a-InGaZnO (In:Ga:Zn = 3:1:1), O atom (bonded to 3 In at 2.08 to 2.13 Å) (the higher in coupling of 2 such), defect-free quenched configuration #8
functional: r²SCAN with semicore states
remark: such values missed their lab check; a learned potential made the glass
electric quadrupole coupling constant C_Q of the O-17 nucleus: 5.43 MHz

non-crystalline In-Ga oxide of metal composition In:Ga = 1:2, O atom (bonded to 3 In; 3.08 Å from the defect) at an O vacancy holding one H (charge +1; as H on metal; the missing O was bonded to 3 In and 1 Ga; nearest metals Ga at 1.9 Å, In at 2.1 Å, In at 2.3 Å, In at 2.7 Å and In at 3.6 Å)
functional: r2SCAN
remark: such values missed their lab check; a learned potential made the glass
electric quadrupole coupling constant C_Q of the O-17 nucleus: 5.38 MHz
asymmetry parameter of the nuclear quadrupole interaction: 0.40

a-InGaZnO (In:Ga:Zn = 3:2:1), O atom (bonded to 2 In and 1 Ga; 2.77 Å from the defect) at an O vacancy (charge +2; the missing O was bonded to 1 In and 2 Ga; nearest metals Ga at 1.7 Å, In at 2.3 Å, Ga at 2.9 Å, Ga at 3.0 Å and In at 3.5 Å)
functional: HSE06 on r²SCAN geometries
remark: such values missed their lab check; a learned potential made the glass; the sign means little, as η is near 1
electric quadrupole coupling constant C_Q of the O-17 nucleus: -3.15 MHz

In₂O₃ with an amorphous structure, O atom (bonded to 3 In; to 4 In without the defect; 3.60 Å from the defect) at an O vacancy with one H 2.8 Å away (charge -1; as H on metal; the missing O was bonded to 4 In; the metals nearest to the vacant site are In at 1.8 Å, In at 2.1 Å, In at 2.1 Å, In at 2.6 Å and In at 3.7 Å)
functional: LAK on r²SCAN geometries
remark: such values missed their lab check; a learned potential made the glass; it may ionize in a larger cell; metals trap two of the electrons, and in HSE06 such forms are almost never as stable as charge +1
electric quadrupole coupling constant C_Q of the O-17 nucleus: 4.80 MHz

non-crystalline In-Ga oxide of metal composition In:Ga = 2:1, O atom (bonded to 1 In and 2 Ga; 3.32 Å from the defect) at interstitial H (charge -1; as a hydroxyl; nearest metals Ga at 2.6 Å, In at 2.7 Å, In at 2.7 Å, In at 2.8 Å and Ga at 3.0 Å)
functional: r2SCAN
remark: such values missed their lab check; a learned potential made the glass; it may ionize in a larger cell; metals trap two of the electrons, and in HSE06 such forms are almost never as stable as charge +1
electric quadrupole coupling constant C_Q of the O-17 nucleus: 5.99 MHz
asymmetry parameter of the nuclear quadrupole interaction: 0.50

amorphous In-Ga-Zn oxide (In:Ga:Zn = 5:1:6), O atom (bonded to 4 In; 3.16 Å from the defect) at an O vacancy with one H 2.7 Å away (charge -1; as H on metal; the missing O was bonded to 1 In, 1 Ga and 1 Zn; the metals nearest to the vacant site are Ga at 1.6 Å, Zn at 1.7 Å, In at 2.3 Å, Zn at 3.2 Å and Zn at 3.7 Å)
functional: LAK on r²SCAN geometries
remark: such values missed their lab check; a learned potential made the glass; it may ionize in a larger cell; metals trap two of the electrons, and in HSE06 such forms are almost never as stable as charge +1
electric quadrupole coupling constant C_Q of the O-17 nucleus: 3.38 MHz

a-InGaZnO (In:Ga:Zn = 1:4:1), O atom (bonded to 3 Ga; 3.24 Å from the defect) at interstitial H (charge +1; as a hydroxyl; nearest metals Ga at 2.4 Å, Zn at 2.5 Å, Ga at 3.1 Å, Ga at 3.2 Å and Ga at 3.3 Å)
functional: r2SCAN
remark: such values missed their lab check; a learned potential made the glass; includes a lasting rearrangement of the glass
electric quadrupole coupling constant C_Q of the O-17 nucleus: 6.38 MHz
asymmetry parameter of the nuclear quadrupole interaction: 0.30

non-crystalline In-Ga oxide of metal composition In:Ga = 1:1, O atom (bonded to 2 In and 1 Ga; 3.45 Å from the defect) at an O vacancy (charge +2; the missing O was bonded to 3 Ga; nearest metals Ga at 2.2 Å, Ga at 2.2 Å, Ga at 2.8 Å, Ga at 2.9 Å and Ga at 3.5 Å)
functional: HSE06 on r²SCAN geometries
remark: such values missed their lab check; a learned potential made the glass
electric quadrupole coupling constant C_Q of the O-17 nucleus: 6.42 MHz

amorphous In-Ga-Zn oxide (In:Ga:Zn = 2:3:1), O atom (bonded to 1 In and 2 Ga at 1.85 to 2.23 Å), defect-free, quenched sample 4
functional: r²SCAN with semicore states
remark: such values missed their lab check; a learned potential made the glass
electric quadrupole coupling constant C_Q of the O-17 nucleus: 4.58 MHz

amorphous Ga-Zn oxide (Ga:Zn = 1:1), O atom (bonded to 3 Ga; 2.95 Å from the defect) at an O vacancy (charge +2; the missing O was bonded to 1 Ga and 2 Zn; nearest metals Zn at 2.5 Å, Zn at 2.5 Å, Ga at 2.8 Å, Ga at 3.1 Å and Ga at 3.4 Å)
functional: r2SCAN
remark: such values missed their lab check; a learned potential made the glass; includes a lasting rearrangement of the glass
electric quadrupole coupling constant C_Q of the O-17 nucleus: 5.99 MHz
asymmetry parameter of the nuclear quadrupole interaction: 0.41

amorphous Ga-Zn oxide (Ga:Zn = 2:1), O atom (bonded to 2 Ga and 1 Zn; 2.69 Å from the defect) at an O vacancy with one H 4.1 Å away (charge -1; as H on metal; the missing O was bonded to 2 Ga and 1 Zn; the metals nearest to the vacant site are Zn at 1.3 Å, Ga at 1.4 Å, Ga at 2.5 Å, Ga at 3.3 Å and Ga at 3.7 Å)
functional: LAK on r²SCAN geometries
remark: such values missed their lab check; a learned potential made the glass; metals trap two of the electrons; includes a lasting rearrangement of the glass
electric quadrupole coupling constant C_Q of the O-17 nucleus: 3.55 MHz

non-crystalline Ga-Zn oxide of metal composition Ga:Zn = 1:2, O atom (bonded to 1 Ga and 3 Zn; 3.04 Å from the defect) at an O vacancy holding one H (charge -1; as H on metal; the missing O was bonded to 1 Ga and 3 Zn; nearest metals Ga at 1.8 Å, Zn at 2.1 Å, Zn at 2.2 Å, Zn at 2.8 Å and Zn at 3.2 Å)
functional: HSE06 on r²SCAN geometries
remark: such values missed their lab check; a learned potential made the glass; metals trap two of the electrons, and in HSE06 such forms are almost never as stable as charge +1
electric quadrupole coupling constant C_Q of the O-17 nucleus: -2.16 MHz

non-crystalline Ga-Zn oxide of metal composition Ga:Zn = 5:1, O atom (bonded to 3 Ga; to 2 Ga and 1 Zn without the defect; 2.29 Å from the defect) at an O vacancy holding two H (charge +2; as one H on metal and a hydroxyl; the missing O was bonded to 3 Ga; nearest metals Ga at 1.9 Å, Ga at 2.0 Å, Ga at 2.1 Å, Zn at 3.0 Å and Ga at 3.1 Å)
functional: HSE06 on r²SCAN geometries
remark: such values missed their lab check; a learned potential made the glass
electric quadrupole coupling constant C_Q of the O-17 nucleus: 7.41 MHz

non-crystalline Ga-Zn oxide of metal composition Ga:Zn = 1:5, O atom (bonded to 4 Zn; 3.42 Å from the defect) at an O vacancy holding two H (charge 0; as two H on metals; the missing O was bonded to 1 Ga and 3 Zn; nearest metals Ga at 1.8 Å, Zn at 2.0 Å, Zn at 2.7 Å, Zn at 2.8 Å and Zn at 3.1 Å)
functional: HSE06 on r²SCAN geometries
remark: such values missed their lab check; a learned potential made the glass
electric quadrupole coupling constant C_Q of the O-17 nucleus: -1.52 MHz

non-crystalline In-Zn oxide of metal composition In:Zn = 1:5, O atom (bonded to 2 In and 2 Zn; 2.83 Å from the defect) at interstitial H (charge -1; as H on metal; nearest metals Zn at 1.7 Å, In at 1.9 Å, Zn at 2.7 Å, Zn at 2.8 Å and Zn at 3.0 Å)
functional: r2SCAN
remark: such values missed their lab check; a learned potential made the glass; usually not the lowest form at this charge; includes a lasting rearrangement of the glass
electric quadrupole coupling constant C_Q of the O-17 nucleus: 2.04 MHz
asymmetry parameter of the nuclear quadrupole interaction: 0.46

a-InGaZnO (In:Ga:Zn = 2:1:1), O atom (bonded to 3 In and 1 Ga; 2.41 Å from the defect) at an O vacancy holding one H (charge -1; as H on metal; the missing O was bonded to 1 In, 1 Ga and 1 Zn; nearest metals Ga at 1.5 Å, In at 1.9 Å, Zn at 2.4 Å, Ga at 3.4 Å and Ga at 3.6 Å)
functional: r2SCAN
remark: such values missed their lab check; a learned potential made the glass; it may ionize in a larger cell; metals trap two of the electrons, and in HSE06 such forms are almost never as stable as charge +1
electric quadrupole coupling constant C_Q of the O-17 nucleus: 1.96 MHz
asymmetry parameter of the nuclear quadrupole interaction: 0.19

non-crystalline In-Ga oxide of metal composition In:Ga = 3:1, O atom (bonded to 4 In; 3.13 Å from the defect) at interstitial H (charge -1; as H on metal; nearest metals In at 1.8 Å, In at 1.9 Å, In at 2.9 Å, In at 3.2 Å and In at 3.3 Å)
functional: r2SCAN
remark: such values missed their lab check; a learned potential made the glass; usually not the lowest form at this charge
electric quadrupole coupling constant C_Q of the O-17 nucleus: 3.04 MHz
asymmetry parameter of the nuclear quadrupole interaction: 0.68

non-crystalline In-Ga oxide of metal composition In:Ga = 1:5, O atom (bonded to 3 Ga; 3.31 Å from the defect) at an O vacancy (charge +2; the missing O was bonded to 3 Ga; nearest metals Ga at 2.2 Å, Ga at 2.6 Å, Ga at 2.9 Å, Ga at 3.1 Å and Ga at 3.1 Å)
functional: r2SCAN
remark: such values missed their lab check; a learned potential made the glass
electric quadrupole coupling constant C_Q of the O-17 nucleus: 5.19 MHz
asymmetry parameter of the nuclear quadrupole interaction: 0.37

amorphous In-Zn oxide (In:Zn = 1:3), O atom (bonded to 1 In and 2 Zn at 1.91 to 2.09 Å), defect-free, quenched sample 6
functional: r²SCAN with semicore states
remark: such values missed their lab check; a learned potential made the glass
electric quadrupole coupling constant C_Q of the O-17 nucleus: 5.14 MHz

amorphous In-Ga-Zn oxide (In:Ga:Zn = 5:1:3), O atom (bonded to 2 In and 2 Zn; 2.92 Å from the defect) at interstitial H (charge -1; as H on metal; nearest metals In at 1.8 Å, In at 1.9 Å, Zn at 2.8 Å, Ga at 2.9 Å and Zn at 3.2 Å)
functional: r2SCAN
remark: such values missed their lab check; a learned potential made the glass; usually not the lowest form at this charge; the sign means little, as η is near 1
electric quadrupole coupling constant C_Q of the O-17 nucleus: 2.37 MHz
asymmetry parameter of the nuclear quadrupole interaction: 0.95

amorphous phase of InGaZnO₄ (3 K/ps quench), O atom (bonded to 3 In; 2.22 Å from the defect) at interstitial H (charge -1; as a hydroxyl; nearest metals Zn at 2.5 Å, In at 2.6 Å, In at 2.7 Å, In at 2.7 Å and In at 2.7 Å)
functional: HSE06 on r²SCAN geometries
remark: such values missed their lab check; a learned potential made the glass; metals trap two of the electrons, and in HSE06 such forms are almost never as stable as charge +1; includes a lasting rearrangement of the glass
electric quadrupole coupling constant C_Q of the O-17 nucleus: 5.29 MHz

non-crystalline In-Zn oxide of metal composition In:Zn = 5:1, O atom (bonded to 3 In; to 2 In and 1 Zn without the defect; 3.13 Å from the defect) at interstitial H (charge -1; as H on metal; nearest metals Zn at 1.7 Å, In at 2.2 Å, In at 2.4 Å, Zn at 3.1 Å and In at 3.1 Å)
functional: r2SCAN
remark: such values missed their lab check; a learned potential made the glass; usually not the lowest form at this charge; includes a lasting rearrangement of the glass
electric quadrupole coupling constant C_Q of the O-17 nucleus: 3.65 MHz
asymmetry parameter of the nuclear quadrupole interaction: 0.42

non-crystalline In-Zn oxide of metal composition In:Zn = 1:1, O atom (bonded to 3 In; 2.91 Å from the defect) at interstitial H (charge +1; as a hydroxyl; nearest metals In at 2.6 Å, Zn at 2.6 Å, In at 2.6 Å, In at 2.7 Å and In at 3.2 Å)
functional: LAK on r²SCAN geometries
remark: such values missed their lab check; a learned potential made the glass
electric quadrupole coupling constant C_Q of the O-17 nucleus: 4.99 MHz

amorphous In-Zn oxide (In:Zn = 2:1), O atom (neighbours Zn at 1.88 Å (which has 4 O), In at 2.09 Å (5 O), In at 2.13 Å (6 O); 3.49 Å from the defect) at an O vacancy (charge +2; the missing O was bonded to 3 In; nearest metals In at 2.1 Å, In at 2.5 Å, In at 2.8 Å, Zn at 3.0 Å and Zn at 3.3 Å)
functional: r2SCAN
remark: such values missed their lab check; a learned potential made the glass; includes a lasting rearrangement of the glass
electric quadrupole coupling constant C_Q of the O-17 nucleus: 5.18 MHz
asymmetry parameter of the nuclear quadrupole interaction: 0.37